AlGaN2 [P4/mmm]; DFT-r2SCAN; bulk modulus B0: 261 GPa
hexagonal Ti3SeS2 [P-6m2, #187], +1% uniaxial strain along [0001]; DFT-PBEsol (remark: doubtful); electronic density of states near the Fermi level (within about 0.2 eV): 0.198 states/eV per atom